DFT results

Crystal, System, Functional, Remark, Solution energy (taking up monoclinic HfO2 and giving off monoclinic ZrO2) [eV per Hf], Doping-induced change in vacuum-level offset (absolute value) [eV]
isolated slab with 6 metal-atom layers built from bulk P42/nmc ZrO2 in the (101) orientation, "orientation indexed to a 3.6 × 3.6 × 5.2 Å cell, clean slab, 1 substitutional Hf at Zr sites in each 45 Å² lateral cell, dopants in the middle of the slab", r2SCAN+rVV10, not checked against measurements, 0.074, 0.00